formula & symmetry & system & theory & remark & result \\
\hline
bromine & No. 71 & - & PBEsol+D3(BJ) & - & calculated band gap 0.0 eV \\
Sn3S3Se2Te & No. 156 & +1.6% biaxial strain in the (0001) plane, other dimensions held & r2SCAN+D3(BJ) & - & energy relative to the unstrained cell 5.496 meV/atom; mean in-plane stress, positive in tension 2.070 GPa \\
HfAu2BaSe4 & No. 23 & - & r²SCAN & - & hole mass (harmonic mean over directions) 0.614 m_e; shear modulus (Hill average) 8.97 GPa; Young's modulus (Hill average) 24.38 GPa; Poisson's ratio (Hill average) 0.358; longitudinal speed of sound in a polycrystal 2.359 km/s \\
Tl4CdHgSi2S8 & P-42m & - & HSE & doubtful: it includes the strain energy of another functional's geometry & formation energy -0.6 eV/atom \\
Mo4Bi3AlN12 & No. 5 & - & HSE & - & calculated smallest direct gap 1.780 eV \\
GaMn2VO6 & No. 146 & - & HSE & - & largest spin moment on one atom 4.264 μB \\
rocksalt cadmium telluride & - & - & LDA & - & density of states within about 0.2 eV of the Fermi level 0.508 states/eV per atom; mean Fermi velocity 5.713 10⁵ m/s \\
Ag2WBr6 & R-3 & - & LDA & doubtful: it includes the strain energy of another functional's geometry & formation energy -0.6 eV/atom \\
AuS2I & C2221 & - & rev-vdW-DF2 & - & formation energy -0.2 eV/atom \\
Al2Ga6Se5S3 & No. 156 & -1.5% biaxial strain in the (0001) plane & LDA & - & calculated band gap 1.2 eV \\
HfZn2Se4 & No. 121 & - & MS1 & - & calculated band gap 1.7 eV \\
iron trigallide & No. 136 & +1.5% uniaxial strain along [100] & GLLB-SC & - & calculated band gap 0.7 eV \\
Pt6MoNb & No. 123 & -1.5% biaxial strain in the (001) plane, other dimensions held & GGA-PBEsol & - & mean distance to the nearest neighbour 2.744 Å; shortest distance from Nb to its first shell of neighbours 2.744 Å; longest distance from Nb to its first shell of neighbours 2.762 Å \\
BaPdCl6 & R-3m & - & PET-OMat-S+D3(BJ) (machine-learned potential) & - & shear modulus (Hill average) 11.05 GPa; Young's modulus (Hill average) 29.13 GPa; elastic constant C11 30.71 GPa; elastic constant C12 19.51 GPa; elastic constant C13 21.15 GPa; elastic constant C33 73.08 GPa \\
Cd2Sn2AsSb3 & C2 & - & LDA & doubtful: it includes the strain energy of another functional's geometry & formation energy 0.0 eV/atom \\
C7H4Br2Se & P21/m & - & rVV10 & - & volume 14 Å³/atom \\
delafossite CuScO2 & No. 166 & - & GLLB-SC & doubtful & hole mass (harmonic mean over directions) 4.179 m_e \\
CSi5 & R32 & +0.5% biaxial strain in the (0001) plane & PBEsol0 & - & calculated band gap 1.4 eV \\
Cu4ScCa2Ge3 & No. 115 & - & LDA & - & density of states within about 0.2 eV of the Fermi level 0.429 states/eV per atom \\
Sn2CrO6 & No. 136 & -1.6% uniaxial strain along [110] & r²SCAN & - & volume 11 Å³/atom \\
trifluorobromomethane & No. 36 & on the lattice of CClF3 & GLLB-SC & - & calculated smallest direct gap 8.083 eV \\
Mn2Pd5Si & Pbam & - & MACE-MPA-0 (machine-learned potential) & not the ground state & lowest optical phonon at the zone centre (negative if imaginary) 57.90 cm⁻¹ \\
PbCoNi2 & No. 216 & on the lattice of Ni2CoSn & MGGAC & - & density of states within about 0.2 eV of the Fermi level 0.687 states/eV per atom; mean Fermi velocity 4.973 10⁵ m/s; spin polarisation near the Fermi level -41.95 %; largest spin moment on one atom 1.695 μB \\
PtCo5MoTa & No. 5 & - & PET-OMat-S (machine-learned potential) & - & formation energy -0.2 eV/atom \\
Na2CdSiSeS3 & Cmc21 & - & SOGGA11-X & doubtful: it includes the strain energy of another functional's geometry & energy relative to the Cm order -2.398 meV/atom \\
Co6TiGe6 & No. 191 & -2.25% uniaxial strain along [0001], other dimensions held & TPSS & - & density of states within about 0.4 eV of the Fermi level 0.669 states/eV per atom \\
TiCuNS & No. 166 & at 4 GPa & LDA & - & calculated band gap 0.0 eV \\
RbHf2Cl6 & P-31m & - & r²SCAN & - & density of states within about 0.2 eV of the Fermi level 0.896 states/eV per atom \\
GaBN2 & R3m & - & PET-OMAD-S (machine-learned potential) & - & lowest optical phonon at the zone centre (negative if imaginary) 262.2 cm⁻¹ \\
Ir2NiCu2Al5 & Cm & -1.5% biaxial strain in the (010) plane & HSE & - & calculated band gap 0.0 eV \\
WMnSrO6 & No. 149 & - & WC & - & largest spin moment on one atom 2.679 μB \\
YbMnSb2 & P4/nmm & spins parallel & BLYP & 4f moments left out & magnetic moment 1.0 μB/atom \\